a-Si3N4 surface bearing 4.3 NH2 groups and 4.3 NH groups per nm², bis(ethylcyclopentadienyl)ruthenium adsorbed on a full inhibitor layer of CF3COOH (bound by CF3COOH + NH2* → C2O2F3* + NH3; 3.4 per nm²), 1.16 nm² cell by r2SCAN+rVV10 (remark: one patch of a glass that a learned potential made; the slab has a lower form) => nearest-neighbour distance from the molecule's H to inhibitor F 2.35 Å, vertical distance of the precursor's Ru above the undisturbed layer's highest heavy atom 0.6 Å, q_Bader of the adsorbed molecule 0.06 e
Mo(N(CH3)2)4 adsorbed on Mo(110) precovered with 24.0 B per nm², 1.75 nm² cell by rev-vdW-DF2 (remark: this method missed its lab check on clean surfaces; the search may have missed a lower arrangement of the layer) => binding energy to the surface (negative if bound) -4.36 eV
a single Mo adatom on Ta(110) with Zn in a quarter of its top layer by transition-state theory on r2SCAN+rVV10 (remark: not checked against measurements; the added element's arrangement is assumed) => adatom hop rate per path along the easy diffusion direction at 25 °C 5.2e-09 s⁻¹, adatom hop rate per path along the easy diffusion direction at 100 °C 9.1e-05 s⁻¹, adatom hop rate per path along the easy diffusion direction at 250 °C 6.2 s⁻¹, adatom hop rate per path along the easy diffusion direction at 400 °C 3000 s⁻¹
gaseous B(SH), name: (sulfanyl)boron by ωB97M-V//ωB97X-D3(BJ) => B 2p component of the MO hosting the attached electron after geometry relaxation of the anion 75 %, H 1s component of the MO hosting the attached electron after geometry relaxation of the anion 12 %, contribution from outside the free atoms' occupied shells to the extra electron's orbital in the optimised anion 8 %, root-mean-square orbital radius r_rms of the excess electron (relaxed anion) 1.9 Å
gaseous PCl5, name: phosphorus pentachloride by ωB97M-V//ωB97X-D3(BJ) (remark: not checked against measurements) => IE_ad (cation made up of loosely associated fragments) 9.09 eV, vertical first electron affinity 1.44 eV, EA (adiabatic) 2.81 eV, vertical detachment energy (VDE) of the anion 3.83 eV
water molecule taken up intact or as two OH groups by an amorphous oxide of indium, gallium and zinc in the atomic ratio 2:1:3, Fermi level at the conduction band minimum, against water vapour by HISS (remark: a learned potential made the glass; not checked against measurements, and a related check on crystals missed; without dispersion) => standard deviation over sites beside voids of the formation energy (charge 0, as two hydroxyls) 0.36 eV, standard deviation over sites beside voids of the formation energy (charge 0, as a whole molecule) 0.39 eV
GaN in the NaCl (B1) structure containing 50% erbium on the metal sites, stress-free, one quasi-random Ga24Er24N48 cell by r2SCAN+rVV10 => ECN of Ga 4.1, average bond distance of Ga to its bonded neighbors 2.061 Å, ECN of Er 5.7, average bond distance of Er to its bonded neighbors 2.355 Å, ECN of N 4.5, average bond distance of N to its bonded neighbors 2.183 Å
adsorbed Si2H6 + adsorbed Cl → adsorbed SiH3SiH2 + adsorbed HCl on Si-terminated NbSi2(10-12) by rev-vdW-DF2 (remark: this method missed its lab check) => activation energy Ea (reference: reactants adsorbed separately) 1.29 eV
TiN(100) (clean surface), MoCl5 adsorbed on a full inhibitor layer of benzenethiol (bound by PhSH → C6H5S* + ½ H2; 2.8 per nm²), less one molecule per cell,, 1.78 nm² cell by rev-vdW-DF2//r2SCAN+rVV10 (remark: not checked against measurements; the inhibitors move aside, over an unknown barrier) => adsorption energy of the intact molecule, negative when bound -4.80 eV
glassy Ga2O3, O vacancy holding one H (charge 0; as H on metal; the missing O was bonded to 3 Ga; nearest metals Ga at 1.8 Å, Ga at 2.0 Å, Ga at 2.6 Å, Ga at 2.7 Å and Ga at 3.0 Å) by LAK on r2SCAN geometries (remark: not checked against measurements; a learned potential made the glass; it may ionize in a larger cell; this form is never the stable one in HSE06) => root-mean-square width of the entire electron spin resonance spectrum arising from indium, gallium and hydrogen hyperfine interactions 114.6 mT, second-moment width √M2 of the full In, Ga and H ESR hyperfine envelope omitting the nucleus with the largest share of M2 15.0 mT, effective fraction of the ~180-atom cell over which the spin is delocalised (participation ratio) 0.037
gas-phase DI process e⁻ + HfF2(NH2) → 2e⁻ + HfF2⁺ + NH2 by r2SCAN-D4//ωB97X-D3(BJ) (remark: not checked against measurements) => thermodynamic threshold (T = 0 K) 12.03 eV
α-MoSi2 (I4/mmm, No. 139), molybdenum-site vacancy (V_Mo) by DFT-PBEsol (remark: not checked against measurements) => minimum principal component of the elastic dipole tensor (positive = expansive) -5.3 eV, intermediate eigenvalue of the elastic dipole tensor (positive for lattice expansion) -5.3 eV, P1 (elastic dipole principal values ordered P1 ≥ P2 ≥ P3, positive for dilatation of the crystal) -1.3 eV
hcp Ru (P63/mmc), Co on Ru's site by DFT-r2SCAN (remark: the same calculation in PBEsol missed its lab check) => relaxation volume ΔV_rel -2.3 Å3, biaxial strain coefficient of the formation energy, (001) plane, tensile strain positive 70 meV/%, ∂E_form/∂ε for [100] uniaxial loading with free lateral relaxation, tensile strain positive 26 meV/%
oxygen vacancy with incorporated fluorine near the interface between amorphous Al2O3 and the amorphous SiO2 beneath it, 0.6 Å into the amorphous Al2O3 from interface 1 by TASK (remark: one site in one model; shallow levels aren't counted; includes a wider rearrangement of the stack) => stable defect charge at EF − EV = 0, with EV that of a-Al2O3 1 e, stable charge q with the Fermi energy at the amorphous Al2O3 conduction-band edge -1 e
cubic C (Fd-3m, No. 227), aluminum substitutional (Al_C), charge +1, spin 1, about C3v symmetry, nucleus: C with 3 C at 1.49 to 1.50 Å and 1 Al at 1.81 Å, with the most spin, mean of 3 alike by r2SCAN on HSE06 geometries (remark: probably depends on the cell's size; in a test radical the isotropic part was over 25% off the all-electron value) => isotropic ¹³C hyperfine coupling constant 14.5 MHz, dipolar ¹³C hyperfine coupling constant T (A∥ = a_iso + 2T) 12.1 MHz
a-SiO2 with a surface OH coverage of 4.1 per nm², reaction O-[C4H12NSi]* + Hf(MeCp)2Me(OMe) → O-Hf(MeCp)2(OMe)* + [C4H12NSi]Me (Hf(MeCp)2Me(OMe) = methoxo(methyl)bis(methylcyclopentadienyl)hafnium) at a full inhibitor layer of bis(dimethylamino)dimethylsilane (bound by SiMe2(NMe2)2 + H* → SiC4H12N* + C2H7N; 2.1 per nm²), 1.45 nm² cell by ωB97M-V//r2SCAN+rVV10 (remark: not checked against measurements; one patch of a glass that a learned potential made; the slab has a lower form) => reaction energy with the products still adsorbed, referenced to the separated reactants -0.46 eV, energy of the separated products relative to the separated reactants -0.40 eV
a-SiC:H with 42 at.% H (modeled as Si40C44H60), reaction Si-H + H2 → Si-H + H2 of one molecule with one Si-H bond, at one 1.47 Å bond picked for a low transition state, with the attacked Si bonded to 1 H and 3 C, and the leaving H to 1 Si by transition-state theory on r2SCAN+rVV10 (remark: not checked against measurements; the glass is a bond-switching model; other bonds change too; no tunnelling or back reaction) => log10 of the frequency factor in s⁻¹ at 900 °C, zero-point term included 11.5
a free-standing (011) film of 12 cation layers cut from polar orthorhombic (Pca21) HfO2, polar axis c, 1×2 cell, with 1 × (O²⁻ added on the positive face and O²⁻ taken off on the negative face) per 74 Å² cell by one-shot HSE06 on r2SCAN+rVV10 orbitals and geometries (remark: not checked against measurements; the k-mesh can miss a band edge) => bulk-based EA of the positively polarized surface 0.93 eV, electron affinity from the bulk CBM at the negative polar surface 0.95 eV
NH2* on Rh(111), 1.01 nm² cell by rev-vdW-DF2 (remark: lies above a mixture of thinner and denser layers in rev-vdW-DF2) => E_f per adsorbate at 9.9 nm⁻² (average, referenced to NH3(g) and H2(g)) -0.04 eV
SiH3F* → SiH2F* + H* on the Si-terminated CoSi2(111) surface by rev-vdW-DF2 => Si–H distance in the transition state, breaking bond 1.70 Å, modulus of the imaginary harmonic frequency of the transition structure on a rigid slab 238 1/cm, net charge on the adsorbate at the saddle point (Bader partitioning) -0.22 e, ΔZPE‡ (forward) -0.05 eV
hexagonal Pd2Si (P-62m, No. 189), 0.2 at.% excess Pd by r2SCAN + transition-state theory with r2SCAN vibrations (remark: this method missed its lab check on diffusion in compounds; the vibrations may not be converged with the k-points; may not be converged with the cell's size; the crystal distorts easily, so it may depend on the cell; may be far off, as the crystal is nearly unstable; a lower path may exist) => log₁₀(Dc / cm² s⁻¹) for net Pd transport at 100 °C (non-tracer) -14.4, log₁₀(Dc / cm² s⁻¹) for net Pd transport at 300 °C (non-tracer) -11.0, log₁₀(Dc / cm² s⁻¹) for net Pd transport at 400 °C (non-tracer) -10.0, c-axis diffusion prefactor D0 for net mass transport of Pd (non-tracer) 2e-05 cm²/s
fluorosilicate glass (SiOF) with 7% F (modelled as Si36F8O68), one NH3 molecule by PBE0-D3(BJ) on r2SCAN+rVV10 geometries (remark: not checked against measurements; the glass is a bond-switching model) => E(host + gas) − E(host) − E(free gas) at the most stable site (median of 5 cells) -0.57 eV
clean Ir(111) surface, surface Ir atom (bonded to 9 Ir, and to Cl of the adsorbate; 0.1 Å above the adsorbate-free surface's top heavy atom; one of 2 alike) beside intact adsorbed GaCl3, coverage 0.98 per nm² by RPBE ΔSCF on r2SCAN+rVV10 geometries (remark: its lab check passed, but had no case like this; at best metastable, as a reacted form is lower) => Fermi-referenced Ir 4f7/2 XPS binding energy calibrated to a single measured peak 60.60 eV, XPS chemical shift of Ir 4f7/2 from the substrate component -0.21 eV
cubic AlNi (Pm-3m, No. 221), H atoms randomly occupying interstitial sites, 6.1 per 100 lattice sites by LDA on PBEsol geometries => Fermi-level DOS per atom 0.34 states/(eV atom)
W native oxide, modeled as a-WO3 with 4.1 OH/nm², reaction Ru(tmm)(CO)3 → Ru(tmm)(CO)2* + CO (Ru(tmm)(CO)3 = tricarbonyl(trimethylenemethane)ruthenium) at a full inhibitor layer of trimethoxy(propyl)silane (bound by Si(nPr)(OMe)3 + H* → SiC5H13O2* + CH4O; 2.0 per nm²), less one molecule per cell,, 1.46 nm² cell by HSE06-D3(BJ)//r2SCAN+rVV10 (remark: not checked against measurements; a structure isn't fully relaxed; one patch of a glass that a learned potential made) => reaction energy with the products still adsorbed, referenced to the separated reactants 0.88 eV
diamond cubic Si (Fd-3m), interstitial Zr, charge 0, spin 1, about C3v symmetry, nucleus: Si with 4 Si at 2.31 to 2.47 Å and 1 Zr at 2.53 Å, 2.53 Å from the atom with the most spin, mean of 3 alike by DFT-HSE06 (remark: the ground state is unsure; not fully relaxed; the isotropic part lacks core polarization) => eigenvalue of A(²⁹Si) closest to zero -4.35 MHz, ²⁹Si principal hyperfine coupling constant (intermediate in magnitude) -5.49 MHz, ²⁹Si A-tensor eigenvalue of greatest magnitude -8.21 MHz
amorphous Al2O3 with 7.2 OH per nm², surface O atom (bonded to H and 2 Al; donating an H bond to O; 2.5 Å below the adsorbate-free surface's top heavy atom) beside intact adsorbed AlCl3, coverage 0.90 per nm² by r2SCAN on r2SCAN+rVV10 geometries (remark: one small patch, and a learned potential made the glass; the surface is metastable, as it has a lower form; a bond of the surface opens) => initial-state Bader charge of O (no core hole) -1.59 e, Bader charge on O in the core-hole state, including the charge of the hole -0.94 e
Ir on W's site in amorphous WN, mean over sites by RPBE on r2SCAN geometries (remark: not checked against measurements; a learned potential made the glass; some hops differ from the host atom's; only 2 sites gave a value; sites were chosen for an easy hop of the host's atom) => energy gained on bringing a W vacancy from far away to a neighbouring site 0.23 eV, vacancy-hop activation energy relative to W self-diffusion (migration barrier difference minus binding energy) -0.26 eV
InGaZnO4 in a low-density amorphous state at 5.53 g/cm³, In atom (neighbours O at 2.07, 2.13, 2.14, 2.24 and 2.27 Å; nearest metal Ga at 3.02 Å; 7.21 Å from the defect) at an O vacancy holding one H (charge 0; as H on metal; the missing O was bonded to 1 In and 2 Ga; nearest metals Ga at 1.7 Å, In at 2.3 Å, Ga at 2.5 Å, Ga at 3.5 Å and Zn at 3.6 Å) by DFT-r2SCAN (remark: a learned potential made the glass; it may ionize in a larger cell; this form is never the stable one in HSE06) => s-channel spin population in the atom's projector augmented-wave sphere 0.005 electrons, l = 1 projected spin population in the atom's PAW augmentation sphere 0.001 electrons, on-site d spin population (PAW sphere) 0.001 electrons
interstitial O at the coincidence interface of B20 CoSi(001) with TiN(001), one solute atom per 0.77 nm², matched at 4:9 surface cells, rotated by 0°, TiN strained by -2.4% and -2.4% by DFT-r2SCAN (remark: not checked against measurements; an idealized interface, with no sites tried inside the TiN; may not be fully relaxed; the host has moments that may be an artifact; the interface was relaxed in a higher electronic state) => free-surface segregation energy from an interstitial site in bulk CoSi (negative if bound), solute on the TiN fracture surface -4.55 eV
a single Ru adatom on one layer of pseudomorphic Rh on Cu(111) by transition-state theory on r2SCAN+rVV10 (remark: not checked against measurements; functionals disagree on its spin; the slab's magnetism may be an artefact; the added element's arrangement is assumed; the prefactor is assumed, and may be tenfold off; only a scale, as the barrier is under 3 kT) => adatom hop rate per path along the easy diffusion direction at 25 °C 5.1e+11 s⁻¹, adatom hop rate per path along the easy diffusion direction at 100 °C 1.1e+12 s⁻¹, adatom hop rate per path along the easy diffusion direction at 250 °C 2.6e+12 s⁻¹, adatom hop rate per path along the easy diffusion direction at 400 °C 4.7e+12 s⁻¹
O⁺ fragment ion production via e⁻ + ScOF → ScF + O⁺ + 2e⁻ in the gas phase by ωB97M-V//ωB97X-D3(BJ) (remark: not checked against measurements; spin-contaminated) => thermodynamic threshold (T = 0 K) 20.36 eV